Simulation summary

formula, symmetry, case, functional, ⁶⁹Ga quadrupolar coupling constant CQ [MHz], η, net spin within the atom's Voronoi cell [electrons], s-orbital spin population in the atom's PAW sphere [electrons], spin-up minus spin-down p occupation in the atom's PAW sphere [electrons]
wurtzite GaN, P63mc, "In on Ga's site next to a vacancy of N, charge +2, spin 1/2, about Cs symmetry, nucleus: Ga with 4 N at 1.92 to 1.95 Å, 3.22 Å from the atom with the most spin", HSE06, 9.35, 0.65, 0.002, 0.001, -0.001